According to PET-OMAD-S (machine-learned potential), Zn₃Cu₄ in Immm, orthorhombic has a formation energy of -0.10 eV/atom. According to SevenNet-0 (machine-learned potential), MoAg2 in Immm has a formation energy of 0.51 eV/atom. According to AM05, VTaCN in R3̄m, rhombohedral (remark: doubtful: it includes the strain energy of another functional's geometry) has a formation energy of -0.92 eV/atom. According to HSE06+D3(BJ), PtTaS₄ in P2/m, monoclinic has a formation energy of -0.74 eV/atom.